Calculated properties

According to HSE12s, a 2D sheet of Li2PtBr6 (space group P-31m) (2-layer-thick film) has an ionization potential of 8.1 eV.
According to LDA, the (100) surface of RbIn4I5 (space group I4/m) (10.9 Å film) has an ionization potential of 4.7 eV.
According to GGA-PBEsol, a (110)-oriented Zn2CdO3 surface (space group Cmc2_1) (10.1 Å thick film) has an ionization potential of 5.8 eV.
At the HSE06+D3 level, a 2D sheet of YHBrI (space group P-3m1) (2-layer-thick film) shows an ionization potential of 6.8 eV.
At the revTPSS level, a (11-20)-oriented B8 MgTe surface (6.3 Å thick film) shows an ionization potential of 5.5 eV.
At the r²SCAN level, the (11-20) surface of Eu2H3Br (space group P-3m1) (4.0 Å film) shows an ionization potential of 2.3 eV.
According to HISS, a (010)-oriented Cs2AgCl7 surface (space group I4/mmm) (7.6 Å thick film) has an ionization potential of 8.2 eV.
According to HSEsol+SOC, a (100)-oriented BaAl2S4 surface (space group I422) (3.8 Å thick film) has an ionization potential of 6.5 eV.
According to LAK, the (110) surface of BeSiSb2 (space group I-42d) (12.3 Å film) has an ionization potential of 4.9 eV.
At the HSE06+D3(BJ) level, a 2D sheet of ordered WS1.4Se0.6 (space group Cm) (1-layer-thick film) (remark: doubtful) shows an ionization potential of 5.8 eV.
According to rVV10, a 2D sheet of Ca2MnBr6 (space group C2/m) (2-layer-thick film) has an ionization potential of 6.4 eV.
According to rSCAN, a 2D sheet of Pb5SnSe6 (space group Amm2) (1-layer-thick film) (remark: doubtful) has an ionization potential of 4.4 eV.